Simulation summary

In2BiP [#99]
functional: GGA-PBE
average DOS within approximately ±0.4 eV of the Fermi level: 0.337 states/eV per atom
E_mix (ref. InBi and InP, both P4/nmm): 41.23 meV per atom

Hf2SSe2Te [Pm]
functional: PBE+D3(BJ)
average DOS within approximately ±0.4 eV of the Fermi level: 0.143 states/eV per atom

Si4GeC3 [P-43m], P substituting for Ge, 1 in 4
functional: GGA-PBE
average DOS within approximately ±0.4 eV of the Fermi level: 0.050 states/eV per atom

NbZrTi2Si4 [#6], Ge replacing Si (Ge_Si) (site 1 of 4), with 25% germanium
functional: r²SCAN
average DOS within approximately ±0.4 eV of the Fermi level: 0.406 states/eV per atom